DFT results

HSE06 ΔSCF on r²SCAN geometries run on HfZrO4 [Pc], W on Hf's site next to a vacancy of Zr, polar orthorhombic phase, Hf and Zr in alternate (001) planes, charge 0, atom: W with 7 O at 1.77 to 2.21 Å, part of the defect (remark: such values missed their lab check, which had only other elements) finished: core-level W 4f binding-energy shift (relative to W on Hf's site at charge +2) = -0.48 eV
LAK ΔSCF on r²SCAN geometries run on W(110)/m-HfO₂(010)/W(110) stack with 5.6 extra O atoms per nm², W atom (bonded to 1 H at 1.90 Å, 1 O at 2.30 Å and 7 W at 2.63 to 3.12 Å; bonded to the added H; in the electrode's outer plane) at interstitial H (1.3 Å outside the electrode's outer plane) in a stack (remark: atoms' shifts narrowly missed their lab check; one small model of the interface) finished: core-level W 4f binding-energy shift (relative to the same atom without the defect) = 0.15 eV
PBEsol ΔSCF on r²SCAN geometries run on W(110)/amorphous Al₂O₃/W(110) with an excess of 6.2 O atoms nm⁻², W atom (bonded to 1 O at 2.03 Å, 8 W at 2.58 to 3.26 Å and 1 Al at 3.22 Å; 2.1 Å from the defect's centre; in the electrode's outer plane) at an O vacancy (1.4 Å outside the electrode's outer plane) in a stack (remark: atoms' shifts narrowly missed their lab check; one small model of the interface; the stack has a lower, rebuilt form) finished: core-level W 4f binding-energy shift (relative to the same atom without the defect) = -0.32 eV, initial-state part of the W 4f shift (relative to the same atom without the defect) = -0.37 eV, final-state (screening) part of the W 4f shift (relative to the same atom without the defect) = 0.05 eV
PBEsol ΔSCF on r²SCAN geometries run on W(001)/orthorhombic Hf₀.₅Zr₀.₅O₂/W(001) stack, W atom (bonded to 1 H at 1.79 Å, 1 O at 2.27 Å and 7 W at 2.64 to 3.28 Å; bonded to the added H; in the electrode's outer plane that the polarization points towards) at interstitial H (1.4 Å outside the electrode's outer plane that the polarization points towards) in a stack (remark: atoms' shifts narrowly missed their lab check; one small model of the interface) finished: core-level W 4f binding-energy shift (relative to the same atom without the defect) = 0.11 eV, initial-state part of the W 4f shift (relative to the same atom without the defect) = 0.06 eV, final-state (screening) part of the W 4f shift (relative to the same atom without the defect) = 0.05 eV